Fe2TlS2 (No. 139), neutral interstitial H atom, 25-atom cell by BLYP → density of states within about 0.4 eV of the Fermi level 0.558 states/eV per atom
Fe5Ni6Si (No. 12), neutral Fe vacancy defect (next to 3 Fe, 8 Ni and 1 Si), 24-atom cell by HSEsol → density of states within about 0.4 eV of the Fermi level 0.363 states/eV per atom, spin polarisation near the Fermi level -36.89 %, net spin moment of the cell 33.99 μB, largest spin moment on one atom 3.367 μB